Simulation summary

With r2SCAN, we obtain for layered hexagonal (held flat) AlN with Mg on 12.5% of the cation sites and Si on 12.5% of the cation sites (stress-free, one quasi-random Al36Mg6Si6N48 cell) (remark: not checked against measurements) an energy difference from the wurtzite phase, E − E_wurtzite of 231.3 meV per formula unit.
With r2SCAN, we obtain for layered hexagonal (held flat) Al0.67Sc0.33N with Be on 12.5% of the cation sites and compensating vacancies on 4.17% of the N sites (stress-free, one quasi-random Al26Sc16Be6N46 cell) (remark: not checked against measurements) an energy difference from the wurtzite phase, E − E_wurtzite of 112.8 meV per formula unit.
Calculations on NaCl-type AlN with 25% Zn and 25% Hf substitution on the cation sublattice (stress-free, one quasi-random Al24Zn12Hf12N48 cell) with LDA (remark: the same calculation in r2SCAN+rVV10 missed its lab check) yield an energy difference from the wurtzite phase, E − E_wurtzite of 125.8 meV per formula unit.
Calculations on Gd-substituted Al0.67Sc0.33N in the rocksalt structure (Gd cation-site fraction 12.5%) (stress-free, one quasi-random Al26Sc16Gd6N48 cell) with PBEsol (remark: the same calculation in r2SCAN+rVV10 missed its lab check) yield an energy difference from the wurtzite phase, E − E_wurtzite of 98.2 meV per formula unit.
With HSE06 on r2SCAN+rVV10 geometries, we obtain for co-substituted layered hexagonal Al0.67Sc0.33N (no buckling allowed) with Ti at a cation fraction of 2.08% and C at an anion fraction of 2.08% (stress-free, one quasi-random Al31Sc16TiCN47 cell) (remark: not checked against measurements) an energy difference from the wurtzite phase, E − E_wurtzite of 69.9 meV per formula unit.
Calculations on Sc-doped layered hexagonal AlN (37.5% of cation sites, layers held flat) (stress-free, one quasi-random Al30Sc18N48 cell) with PBEsol (remark: not checked against measurements) yield an energy difference from the wurtzite phase, E − E_wurtzite of 22.2 meV per formula unit.
Calculations on layered-hexagonal GaN (constrained flat) with O at a 12.5% anion-site fraction and cation vacancies at a 4.17% cation-site fraction for charge balance (stress-free, Ga46N42O6 cell) with HSE06 on r2SCAN+rVV10 geometries (remark: not checked against measurements) yield an energy difference from the wurtzite phase, E − E_wurtzite of 433.7 meV per formula unit.
With r2SCAN, we obtain for Lu-substituted AlN in the rocksalt structure (Lu cation-site fraction 25%) (stress-free, one quasi-random Al36Lu12N48 cell) (remark: the same calculation in r2SCAN+rVV10 missed its lab check) an energy difference from the wurtzite phase, E − E_wurtzite of 339.4 meV per formula unit.
With r2SCAN+rVV10, we obtain for Er-doped layered hexagonal GaN (16.7% of cation sites, layers held flat) (stress-free, one quasi-random Ga40Er8N48 cell) (remark: not checked against measurements) an energy difference from the wurtzite phase, E − E_wurtzite of 358.6 meV per formula unit.
Calculations on sphalerite-type ZnO with Na and Ga occupying 25% and 25% of the cation sublattice, respectively (stress-free, one quasi-random Zn24Na12Ga12O48 cell) with LDA (remark: not checked against measurements) yield an energy difference from the wurtzite phase, E − E_wurtzite of 27.7 meV per formula unit.
With LDA, we obtain for rock salt GaN with Mg on 8.33% of the cation sites and Si on 8.33% of the cation sites (stress-free, one quasi-random Ga40Mg4Si4N48 cell) (remark: the same calculation in r2SCAN+rVV10 missed its lab check) an energy difference from the wurtzite phase, E − E_wurtzite of 730.0 meV per formula unit.
Calculations on O-doped zinc-blende Al0.67Sc0.33N with 12.5% anion substitution and compensating cation vacancies on 4.17% of cation sites (stress-free, one quasi-random Al30Sc16N42O6 cell) with LDA (remark: not checked against measurements) yield an energy difference from the wurtzite phase, E − E_wurtzite of 109.3 meV per formula unit.
With LDA, we obtain for layered hexagonal (held flat) GaN with Ca on 25% of the cation sites and Zr on 25% of the cation sites (stress-free, one quasi-random Ga24Ca12Zr12N48 cell) (remark: not checked against measurements) an energy difference from the wurtzite phase, E − E_wurtzite of 103.3 meV per formula unit.
With r2SCAN+rVV10, we obtain for layered hexagonal (held flat) AlN with Zn on 4.17% of the cation sites and Ta on 2.08% of the cation sites (stress-free, one quasi-random Al45Zn2TaN48 cell) (remark: not checked against measurements) an energy difference from the wurtzite phase, E − E_wurtzite of 208.5 meV per formula unit.
With r2SCAN+rVV10, we obtain for B-substituted Ga0.75Sc0.25N in the rocksalt structure (B cation-site fraction 8.33%) (stress-free, one quasi-random Ga32Sc12B4N48 cell) (remark: this method missed its lab check) an energy difference from the wurtzite phase, E − E_wurtzite of 428.5 meV per formula unit.
With PBEsol, we obtain for zinc blende Al0.67Sc0.33N with P on 8.33% of the anion sites (stress-free, one quasi-random Al32Sc16P4N44 cell) (remark: not checked against measurements) an energy difference from the wurtzite phase, E − E_wurtzite of 100.4 meV per formula unit.